Calculated properties

Q: What does r2SCAN+rVV10 on rev-vdW-DF2 geometries give for an ordered monolayer of the carboxylic acid C7H6O2 (R-COOH → RCOO* + ½ H2, R = phenyl) on bare W(110) substrate (3.54 molecules/nm², 1 per cell) (remark: this kind of calculation missed its lab check; such changes were mostly too negative; a carboxylate has bent over, and binds through its carbon too)?
A: The change in work function on coating is -0.77 eV.

Task: estimate the rev-vdW-DF2 result for an ordered monolayer of the carboxylic acid C13H23F3O2 (R-COOH → RCOO* + H*, R = 12,12,12-trifluorododecyl, H* on a surface anion) on bare α-Al2O3(0001) (2.56 molecules per nm², 1 per cell) (remark: this kind of calculation missed its lab check; such changes were mostly too negative).
Answer: change in work function on coating (the step in the vacuum level, with no band bending) -1.01 eV